Calculated properties

Formula; Space group; Functional; Result
Sc2Ca3O6; I4/mmm, #139; GGA-PBEsol; "min. optical phonon freq. at Γ (imag. as negative) -106.1 1/cm; average high-frequency dielectric constant 4.154; long-wavelength refractive index n∞ averaged over polarisation directions 2.038; birefringence n∥ − n⊥ relative to the optic axis -0.010"
Zn6Te5O; I222, #23; r²SCAN; "calculated density 6.279 g/cm³; mean nearest-neighbour distance 2.423 Å; lattice parameter a 4.262 Å; lattice constant b 7.040 Å; cell length c 18.44 Å; avg. NN distance at the O site (4 neighbors) 2.100 Å"